Relaxed structures from a DFT study of the etch step CF3I(g) → CF2 (on 1 Al) + F (on 1 Al) + I (on 1 Al), where the CF2 is held only through its F, with no bond from its C to the surface (CF3I breaking its C-I bond) on bare AlN(10-10)

They can include metastable forms, forms that only their symmetry keeps from distorting, and reference structures, such as a clean host or a free molecule. Many lattices were held, and may come from another functional. Learned potentials proposed many of the starting structures, and made any amorphous part.

A slab (48 Al, 1 C, 3 F, 1 I and 48 N atoms), relaxed in r2SCAN+rVV10 with the first 48 atoms held:
101
Lattice="10.556 0 0 -4.6852 8.7729 0 0 0 27.5" pbc="T T F"
N 8.3 0.931 6.001
N 0.482 2.393 6
N 3.22 3.856 6
N 5.958 5.318 6
N -1.861 6.78 6
N 0.877 8.242 6
Al 1.306 0.851 6.201
Al 4.044 2.313 6.201
Al 6.782 3.775 6.202
Al -1.037 5.237 6.201
Al 1.701 6.699 6.201
Al 4.439 8.161 6.201
Al 6.656 0.716 6.763
N 3.024 0.928 6.84
Al -1.162 2.178 6.763
N 5.762 2.39 6.84
Al 1.576 3.64 6.763
N -2.057 3.853 6.84
Al 4.313 5.102 6.763
N 0.681 5.315 6.84
Al -3.505 6.564 6.763
N 3.419 6.777 6.84
Al -0.767 8.026 6.763
N -4.399 8.239 6.84
N 6.92 0.221 8.64
N -0.898 1.683 8.64
N 1.84 3.146 8.64
N 4.577 4.608 8.64
N -3.241 6.07 8.64
N -0.503 7.532 8.64
Al -0.009 0.019 8.68
Al 2.728 1.482 8.68
Al 5.466 2.944 8.681
Al -2.352 4.406 8.681
Al 0.386 5.868 8.68
Al 3.124 7.33 8.68
Al 5.277 0.003 9.512
N 1.644 0.218 9.535
Al 8.015 1.465 9.512
N 4.381 1.68 9.535
Al 0.197 2.927 9.512
N 7.119 3.143 9.536
Al 2.934 4.389 9.512
N -0.699 4.605 9.535
Al 5.673 5.851 9.512
N 2.039 6.067 9.535
Al -2.146 7.314 9.512
N 4.777 7.529 9.535
Al 1.367 0.736 11.344
N 8.291 0.948 11.321
Al 4.105 2.197 11.343
N 0.472 2.413 11.319
Al 6.843 3.66 11.345
N 3.21 3.873 11.316
Al -0.974 5.12 11.345
N 5.946 5.336 11.321
Al 1.762 6.583 11.343
N -1.871 6.797 11.321
Al 4.501 8.044 11.344
N 0.868 8.259 11.321
Al 6.637 0.751 12.172
N 3.011 0.951 12.213
Al -1.181 2.213 12.173
N 5.749 2.413 12.213
Al 1.561 3.675 12.175
N -2.069 3.877 12.217
Al 4.291 5.134 12.176
N 0.669 5.34 12.216
Al 7.03 6.599 12.173
N 3.404 6.801 12.216
Al -0.787 8.061 12.171
N -4.413 8.263 12.217
N 6.931 0.198 14.011
N -0.887 1.66 14.011
N 1.851 3.123 13.995
N 4.589 4.585 13.998
N -3.228 6.047 14.012
N -0.49 7.51 14.01
Al 2.741 1.452 14.085
Al 5.484 2.917 14.086
Al -2.332 4.374 14.094
Al 0.401 5.834 14.084
Al 3.143 7.297 14.084
Al 5.877 8.759 14.094
Al 5.209 0.13 14.638
Al 7.95 1.586 14.645
Al 0.14 3.045 14.644
Al 5.606 5.964 14.645
Al -2.211 7.436 14.644
Al 2.891 4.467 14.703
N 2.049 6.047 14.85
N 1.651 0.205 14.855
N 4.386 1.672 14.853
N 7.126 3.129 14.856
N -0.686 4.589 14.858
N 4.783 7.51 14.858
I 2.727 4.649 17.388
F 2.922 1.83 18.247
F 4.834 2.831 18.399
C 3.527 2.96 18.591
F 3.304 3.192 19.888

A slab (48 Al, 1 C, 3 F, 1 I and 48 N atoms), relaxed in r2SCAN+rVV10 with the first 48 atoms held:
101
Lattice="10.556 0 0 -4.6852 8.7729 0 0 0 27.5" pbc="T T F"
N 8.3 0.931 6.001
N 0.482 2.393 6
N 3.22 3.856 6
N 5.958 5.318 6
N -1.861 6.78 6
N 0.877 8.242 6
Al 1.306 0.851 6.201
Al 4.044 2.313 6.201
Al 6.782 3.775 6.202
Al -1.037 5.237 6.201
Al 1.701 6.699 6.201
Al 4.439 8.161 6.201
Al 6.656 0.716 6.763
N 3.024 0.928 6.84
Al -1.162 2.178 6.763
N 5.762 2.39 6.84
Al 1.576 3.64 6.763
N -2.057 3.853 6.84
Al 4.313 5.102 6.763
N 0.681 5.315 6.84
Al -3.505 6.564 6.763
N 3.419 6.777 6.84
Al -0.767 8.026 6.763
N -4.399 8.239 6.84
N 6.92 0.221 8.64
N -0.898 1.683 8.64
N 1.84 3.146 8.64
N 4.577 4.608 8.64
N -3.241 6.07 8.64
N -0.503 7.532 8.64
Al -0.009 0.019 8.68
Al 2.728 1.482 8.68
Al 5.466 2.944 8.681
Al -2.352 4.406 8.681
Al 0.386 5.868 8.68
Al 3.124 7.33 8.68
Al 5.277 0.003 9.512
N 1.644 0.218 9.535
Al 8.015 1.465 9.512
N 4.381 1.68 9.535
Al 0.197 2.927 9.512
N 7.119 3.143 9.536
Al 2.934 4.389 9.512
N -0.699 4.605 9.535
Al 5.673 5.851 9.512
N 2.039 6.067 9.535
Al -2.146 7.314 9.512
N 4.777 7.529 9.535
Al 1.364 0.74 11.34
N 8.292 0.954 11.322
Al 4.106 2.202 11.344
N 0.469 2.41 11.315
Al 6.843 3.654 11.339
N 3.2 3.875 11.329
Al -0.977 5.127 11.327
N 5.952 5.335 11.322
Al 1.764 6.586 11.338
N -1.868 6.8 11.314
Al 4.495 8.05 11.343
N 0.868 8.261 11.326
Al 6.65 0.752 12.193
N 3.006 0.965 12.212
Al -1.165 2.196 12.207
N 5.752 2.414 12.213
Al 1.548 3.645 12.2
N -2.05 3.875 12.205
Al 4.293 5.136 12.174
N 0.661 5.322 12.214
Al -3.523 6.616 12.17
N 3.401 6.8 12.216
Al -0.797 8.074 12.172
N 6.138 8.27 12.205
N 6.943 0.204 14.032
N -0.89 1.686 14.014
N 1.815 3.127 14.039
Al 8.148 4.345 13.999
N 4.592 4.576 14.008
Al 0.459 5.885 14.008
N -3.215 6.044 13.982
N -0.489 7.506 13.988
Al 2.737 1.446 14.091
Al 5.493 2.903 14.088
Al 3.149 7.301 14.095
Al -4.677 8.767 14.08
Al 5.214 0.122 14.635
Al 2.876 4.49 14.646
Al 5.624 5.961 14.631
Al -2.195 7.408 14.734
N 1.656 0.189 14.834
Al 7.979 1.561 14.77
N 4.388 1.664 14.848
N 7.134 3.128 14.846
N 4.8 7.499 14.838
Al 0.196 2.879 14.925
N -0.698 4.606 14.857
N 2.051 6.039 14.855
F 8.435 1.012 16.601
F 0.207 2.521 16.593
I -1.175 5.487 16.688
C 8.893 1.918 17.655
F 9.525 1.114 18.398

A slab (48 Al, 1 C, 3 F, 1 I and 48 N atoms), relaxed in r2SCAN+rVV10 with the first 48 atoms held:
101
Lattice="10.556 0 0 -4.6852 8.7729 0 0 0 27.5" pbc="T T F"
N 8.3 0.931 6.001
N 0.482 2.393 6
N 3.22 3.856 6
N 5.958 5.318 6
N -1.861 6.78 6
N 0.877 8.242 6
Al 1.306 0.851 6.201
Al 4.044 2.313 6.201
Al 6.782 3.775 6.202
Al -1.037 5.237 6.201
Al 1.701 6.699 6.201
Al 4.439 8.161 6.201
Al 6.656 0.716 6.763
N 3.024 0.928 6.84
Al -1.162 2.178 6.763
N 5.762 2.39 6.84
Al 1.576 3.64 6.763
N -2.057 3.853 6.84
Al 4.313 5.102 6.763
N 0.681 5.315 6.84
Al -3.505 6.564 6.763
N 3.419 6.777 6.84
Al -0.767 8.026 6.763
N -4.399 8.239 6.84
N 6.92 0.221 8.64
N -0.898 1.683 8.64
N 1.84 3.146 8.64
N 4.577 4.608 8.64
N -3.241 6.07 8.64
N -0.503 7.532 8.64
Al -0.009 0.019 8.68
Al 2.728 1.482 8.68
Al 5.466 2.944 8.681
Al -2.352 4.406 8.681
Al 0.386 5.868 8.68
Al 3.124 7.33 8.68
Al 5.277 0.003 9.512
N 1.644 0.218 9.535
Al 8.015 1.465 9.512
N 4.381 1.68 9.535
Al 0.197 2.927 9.512
N 7.119 3.143 9.536
Al 2.934 4.389 9.512
N -0.699 4.605 9.535
Al 5.673 5.851 9.512
N 2.039 6.067 9.535
Al -2.146 7.314 9.512
N 4.777 7.529 9.535
Al 1.366 0.735 11.344
N 8.291 0.948 11.322
Al 4.104 2.197 11.343
N 0.472 2.412 11.319
Al 6.843 3.659 11.345
N 3.209 3.873 11.316
Al -0.975 5.12 11.344
N 5.946 5.335 11.321
Al 1.762 6.583 11.343
N -1.872 6.796 11.322
Al 4.5 8.044 11.344
N 0.868 8.259 11.321
Al 6.638 0.75 12.171
N 3.011 0.95 12.212
Al -1.18 2.214 12.173
N 5.749 2.412 12.212
Al 1.56 3.675 12.175
N -2.07 3.877 12.218
Al 4.29 5.134 12.175
N 0.669 5.341 12.216
Al 7.03 6.598 12.173
N 3.403 6.801 12.216
Al -0.787 8.06 12.17
N 6.142 8.262 12.218
N 6.931 0.198 14.012
N -0.887 1.66 14.014
N 1.85 3.122 13.993
N 4.589 4.585 13.995
N -3.227 6.046 14.012
N -0.491 7.509 14.011
Al 2.74 1.452 14.084
Al 5.483 2.916 14.083
Al -2.332 4.374 14.095
Al 0.4 5.833 14.085
Al 3.143 7.297 14.084
Al 5.875 8.758 14.095
Al 5.208 0.131 14.636
Al 7.949 1.587 14.644
Al 0.14 3.044 14.647
Al 5.606 5.963 14.642
Al -2.212 7.437 14.642
Al 2.891 4.466 14.701
N 2.049 6.045 14.849
N 1.65 0.206 14.855
N 4.385 1.673 14.851
N 7.125 3.129 14.854
N -0.686 4.588 14.861
N 4.782 7.508 14.858
I 2.722 4.638 17.383
F 3.031 1.807 18.174
F 4.876 2.906 18.432
C 3.557 2.957 18.574
F 3.269 3.14 19.865

A slab (48 Al, 1 C, 3 F, 1 I and 48 N atoms), relaxed in r2SCAN+rVV10 with the first 48 atoms held:
101
Lattice="10.556 0 0 -4.6852 8.7729 0 0 0 27.5" pbc="T T F"
N 8.3 0.931 6.001
N 0.482 2.393 6
N 3.22 3.856 6
N 5.958 5.318 6
N -1.861 6.78 6
N 0.877 8.242 6
Al 1.306 0.851 6.201
Al 4.044 2.313 6.201
Al 6.782 3.775 6.202
Al -1.037 5.237 6.201
Al 1.701 6.699 6.201
Al 4.439 8.161 6.201
Al 6.656 0.716 6.763
N 3.024 0.928 6.84
Al -1.162 2.178 6.763
N 5.762 2.39 6.84
Al 1.576 3.64 6.763
N -2.057 3.853 6.84
Al 4.313 5.102 6.763
N 0.681 5.315 6.84
Al -3.505 6.564 6.763
N 3.419 6.777 6.84
Al -0.767 8.026 6.763
N -4.399 8.239 6.84
N 6.92 0.221 8.64
N -0.898 1.683 8.64
N 1.84 3.146 8.64
N 4.577 4.608 8.64
N -3.241 6.07 8.64
N -0.503 7.532 8.64
Al -0.009 0.019 8.68
Al 2.728 1.482 8.68
Al 5.466 2.944 8.681
Al -2.352 4.406 8.681
Al 0.386 5.868 8.68
Al 3.124 7.33 8.68
Al 5.277 0.003 9.512
N 1.644 0.218 9.535
Al 8.015 1.465 9.512
N 4.381 1.68 9.535
Al 0.197 2.927 9.512
N 7.119 3.143 9.536
Al 2.934 4.389 9.512
N -0.699 4.605 9.535
Al 5.673 5.851 9.512
N 2.039 6.067 9.535
Al -2.146 7.314 9.512
N 4.777 7.529 9.535
Al 1.361 0.744 11.332
N 8.291 0.95 11.321
Al 4.111 2.202 11.338
N 0.467 2.411 11.317
Al 6.836 3.655 11.339
N 3.203 3.872 11.326
Al -0.976 5.125 11.334
N 5.947 5.336 11.319
Al 1.767 6.591 11.34
N -1.867 6.799 11.31
Al 4.49 8.047 11.338
N 0.87 8.266 11.327
Al 6.651 0.751 12.206
N 3.004 0.949 12.207
Al -1.179 2.207 12.203
N 5.746 2.411 12.216
Al 1.546 3.659 12.194
N -2.064 3.876 12.198
Al 4.294 5.136 12.181
N 0.668 5.333 12.208
Al -3.511 6.598 12.178
N 3.405 6.803 12.223
Al -0.788 8.053 12.182
N -4.407 8.263 12.203
N 6.946 0.205 14.049
Al 2.797 1.5 14.032
N 9.659 1.665 13.999
N 1.84 3.118 14.021
Al 8.15 4.351 14.022
N 4.59 4.575 14.015
Al 0.452 5.885 14.034
N -3.221 6.046 13.976
N -0.487 7.512 13.988
Al 5.798 8.751 14.026
Al 5.496 2.903 14.093
Al 3.148 7.3 14.109
N 1.684 0.135 14.656
Al 5.221 0.104 14.665
N -0.669 4.548 14.676
Al 2.874 4.494 14.656
Al 5.637 5.944 14.657
Al 7.98 1.567 14.8
N 7.125 3.13 14.846
N 4.395 1.654 14.859
Al 0.186 2.905 14.875
N 2.054 6.042 14.861
Al -2.126 7.274 14.852
N 4.804 7.487 14.854
F 0.325 2.379 16.497
F 8.46 1.097 16.6
I -1.708 6.469 17.23
C 8.991 2.151 17.55
F 9.488 1.413 18.438

A slab (48 Al, 1 C, 3 F, 1 I and 48 N atoms), relaxed in r2SCAN+rVV10 with the first 48 atoms held:
101
Lattice="10.556 0 0 -4.6852 8.7729 0 0 0 27.5" pbc="T T F"
N 8.3 0.931 6.001
N 0.482 2.393 6
N 3.22 3.856 6
N 5.958 5.318 6
N -1.861 6.78 6
N 0.877 8.242 6
Al 1.306 0.851 6.201
Al 4.044 2.313 6.201
Al 6.782 3.775 6.202
Al -1.037 5.237 6.201
Al 1.701 6.699 6.201
Al 4.439 8.161 6.201
Al 6.656 0.716 6.763
N 3.024 0.928 6.84
Al -1.162 2.178 6.763
N 5.762 2.39 6.84
Al 1.576 3.64 6.763
N -2.057 3.853 6.84
Al 4.313 5.102 6.763
N 0.681 5.315 6.84
Al -3.505 6.564 6.763
N 3.419 6.777 6.84
Al -0.767 8.026 6.763
N -4.399 8.239 6.84
N 6.92 0.221 8.64
N -0.898 1.683 8.64
N 1.84 3.146 8.64
N 4.577 4.608 8.64
N -3.241 6.07 8.64
N -0.503 7.532 8.64
Al -0.009 0.019 8.68
Al 2.728 1.482 8.68
Al 5.466 2.944 8.681
Al -2.352 4.406 8.681
Al 0.386 5.868 8.68
Al 3.124 7.33 8.68
Al 5.277 0.003 9.512
N 1.644 0.218 9.535
Al 8.015 1.465 9.512
N 4.381 1.68 9.535
Al 0.197 2.927 9.512
N 7.119 3.143 9.536
Al 2.934 4.389 9.512
N -0.699 4.605 9.535
Al 5.673 5.851 9.512
N 2.039 6.067 9.535
Al -2.146 7.314 9.512
N 4.777 7.529 9.535
Al 1.367 0.733 11.345
N 8.284 0.947 11.322
Al 4.106 2.195 11.343
N 0.469 2.41 11.321
Al 6.845 3.658 11.345
N 3.21 3.873 11.32
Al -0.975 5.124 11.344
N 5.95 5.336 11.322
Al 1.76 6.588 11.337
N -1.866 6.802 11.322
Al 4.498 8.046 11.344
N 0.867 8.26 11.315
Al 6.625 0.75 12.184
N 3.007 0.957 12.213
Al 9.37 2.21 12.173
N 5.746 2.419 12.213
Al 1.559 3.668 12.169
N -2.067 3.878 12.216
Al 4.298 5.131 12.169
N 0.677 5.337 12.216
Al -3.52 6.601 12.173
N 3.402 6.792 12.216
Al -0.779 8.071 12.183
N 6.14 8.261 12.216
N 6.922 0.197 14.001
N 9.666 1.656 14.011
N 1.851 3.126 14.01
N 4.587 4.587 14.011
N -3.224 6.047 14.011
N -0.485 7.516 13.999
Al 2.757 1.445 14.09
Al 5.48 2.898 14.091
Al -2.335 4.372 14.093
Al 0.383 5.838 14.066
Al 3.149 7.315 14.067
Al -4.677 8.758 14.093
Al 7.942 1.577 14.645
Al 0.13 3.04 14.643
Al 2.879 4.493 14.648
Al 5.614 5.969 14.644
Al -2.199 7.436 14.644
Al 5.225 0.098 14.772
N 1.652 0.203 14.85
N 4.389 1.665 14.859
N 7.126 3.126 14.85
N -0.685 4.589 14.855
N 2.044 6.054 14.876
N 4.781 7.508 14.855
I 1.278 7.461 17.078
F 5.749 1.327 18.438
F 3.856 0.275 18.453
C 5.176 0.13 18.583
F 0.747 8.459 19.819

A slab (48 Al, 1 C, 3 F, 1 I and 48 N atoms), relaxed in r2SCAN+rVV10 with the first 48 atoms held:
101
Lattice="10.556 0 0 -4.6852 8.7729 0 0 0 27.5" pbc="T T F"
N 8.3 0.931 6.001
N 0.482 2.393 6
N 3.22 3.856 6
N 5.958 5.318 6
N -1.861 6.78 6
N 0.877 8.242 6
Al 1.306 0.851 6.201
Al 4.044 2.313 6.201
Al 6.782 3.775 6.202
Al -1.037 5.237 6.201
Al 1.701 6.699 6.201
Al 4.439 8.161 6.201
Al 6.656 0.716 6.763
N 3.024 0.928 6.84
Al -1.162 2.178 6.763
N 5.762 2.39 6.84
Al 1.576 3.64 6.763
N -2.057 3.853 6.84
Al 4.313 5.102 6.763
N 0.681 5.315 6.84
Al -3.505 6.564 6.763
N 3.419 6.777 6.84
Al -0.767 8.026 6.763
N -4.399 8.239 6.84
N 6.92 0.221 8.64
N -0.898 1.683 8.64
N 1.84 3.146 8.64
N 4.577 4.608 8.64
N -3.241 6.07 8.64
N -0.503 7.532 8.64
Al -0.009 0.019 8.68
Al 2.728 1.482 8.68
Al 5.466 2.944 8.681
Al -2.352 4.406 8.681
Al 0.386 5.868 8.68
Al 3.124 7.33 8.68
Al 5.277 0.003 9.512
N 1.644 0.218 9.535
Al 8.015 1.465 9.512
N 4.381 1.68 9.535
Al 0.197 2.927 9.512
N 7.119 3.143 9.536
Al 2.934 4.389 9.512
N -0.699 4.605 9.535
Al 5.673 5.851 9.512
N 2.039 6.067 9.535
Al -2.146 7.314 9.512
N 4.777 7.529 9.535
Al 1.366 0.731 11.343
N 8.282 0.945 11.324
Al 4.109 2.195 11.341
N 0.467 2.41 11.32
Al 6.845 3.66 11.347
N 3.215 3.875 11.318
Al -0.978 5.125 11.342
N 5.956 5.341 11.327
Al 1.76 6.59 11.337
N -1.869 6.798 11.317
Al 4.5 8.045 11.342
N 0.862 8.259 11.32
Al 6.624 0.745 12.185
N 3.009 0.958 12.201
Al 9.367 2.212 12.171
N 5.75 2.416 12.215
Al 1.56 3.669 12.161
N -2.069 3.882 12.219
Al 4.303 5.134 12.168
N 0.677 5.337 12.21
Al -3.509 6.604 12.193
N 3.403 6.795 12.217
Al -0.794 8.064 12.186
N 6.14 8.258 12.211
N 6.917 0.188 14.022
N 9.659 1.653 14.001
N 1.858 3.127 13.994
N 4.599 4.584 14.008
N -3.212 6.059 14.04
N -0.511 7.507 13.993
Al 2.751 1.443 14.07
Al 5.485 2.896 14.09
Al -2.33 4.377 14.101
Al 0.381 5.833 14.052
Al 3.158 7.313 14.069
Al -4.672 8.76 14.081
Al 7.943 1.578 14.643
Al 0.141 3.023 14.632
Al 2.891 4.482 14.632
Al 5.621 5.969 14.647
Al 5.204 0.089 14.736
N 1.642 0.23 14.831
N -0.671 4.573 14.849
Al -2.203 7.443 14.752
N 4.385 1.661 14.852
N 7.128 3.126 14.857
N 2.063 6.045 14.863
N 4.787 7.51 14.858
F -2.028 7.143 16.889
I 0.85 7.114 17.01
C -1.114 7.7 17.842
F 3.296 0.21 17.907
F -1.429 7.114 18.984

A slab (48 Al, 1 C, 3 F, 1 I and 48 N atoms), relaxed in r2SCAN+rVV10 with the first 48 atoms held:
101
Lattice="10.556 0 0 -4.6852 8.7729 0 0 0 27.5" pbc="T T F"
N 8.3 0.931 6.001
N 0.482 2.393 6
N 3.22 3.856 6
N 5.958 5.318 6
N -1.861 6.78 6
N 0.877 8.242 6
Al 1.306 0.851 6.201
Al 4.044 2.313 6.201
Al 6.782 3.775 6.202
Al -1.037 5.237 6.201
Al 1.701 6.699 6.201
Al 4.439 8.161 6.201
Al 6.656 0.716 6.763
N 3.024 0.928 6.84
Al -1.162 2.178 6.763
N 5.762 2.39 6.84
Al 1.576 3.64 6.763
N -2.057 3.853 6.84
Al 4.313 5.102 6.763
N 0.681 5.315 6.84
Al -3.505 6.564 6.763
N 3.419 6.777 6.84
Al -0.767 8.026 6.763
N -4.399 8.239 6.84
N 6.92 0.221 8.64
N -0.898 1.683 8.64
N 1.84 3.146 8.64
N 4.577 4.608 8.64
N -3.241 6.07 8.64
N -0.503 7.532 8.64
Al -0.009 0.019 8.68
Al 2.728 1.482 8.68
Al 5.466 2.944 8.681
Al -2.352 4.406 8.681
Al 0.386 5.868 8.68
Al 3.124 7.33 8.68
Al 5.277 0.003 9.512
N 1.644 0.218 9.535
Al 8.015 1.465 9.512
N 4.381 1.68 9.535
Al 0.197 2.927 9.512
N 7.119 3.143 9.536
Al 2.934 4.389 9.512
N -0.699 4.605 9.535
Al 5.673 5.851 9.512
N 2.039 6.067 9.535
Al -2.146 7.314 9.512
N 4.777 7.529 9.535
Al 1.368 0.735 11.343
N 8.29 0.948 11.321
Al 4.105 2.195 11.345
N 0.472 2.411 11.321
Al 6.843 3.659 11.345
N 3.211 3.872 11.321
Al -0.975 5.122 11.344
N 5.948 5.336 11.32
Al 1.763 6.584 11.344
N -1.87 6.797 11.316
Al 4.502 8.044 11.344
N 0.866 8.26 11.32
Al 6.636 0.749 12.173
N 3.008 0.951 12.217
Al -1.182 2.213 12.172
N 5.748 2.413 12.217
Al 1.557 3.675 12.172
N -2.069 3.875 12.214
Al 4.296 5.137 12.173
N 0.669 5.337 12.214
Al -3.52 6.6 12.176
N 3.407 6.801 12.216
Al -0.788 8.058 12.176
N -4.411 8.265 12.217
N 6.934 0.198 14.011
N -0.884 1.661 14.012
N 1.851 3.121 14.011
N 4.59 4.583 14.011
N -3.229 6.046 13.997
N -0.49 7.509 13.997
Al 2.748 1.448 14.086
Al 5.482 2.909 14.093
Al 8.217 4.376 14.087
Al 0.404 5.84 14.087
Al 3.144 7.298 14.093
Al -4.677 8.757 14.086
Al 5.213 0.115 14.644
Al 7.951 1.585 14.645
Al 0.129 3.054 14.641
Al 2.871 4.509 14.645
Al 5.616 5.968 14.644
Al -2.187 7.391 14.704
N 1.656 0.196 14.852
N 4.389 1.66 14.858
N 7.127 3.128 14.855
N -0.694 4.597 14.855
N 2.047 6.052 14.855
N 4.79 7.512 14.858
I -2.297 7.581 17.398
F -2.031 4.794 18.352
F -0.126 5.818 18.363
C -1.421 5.942 18.62
F -1.581 6.224 19.915
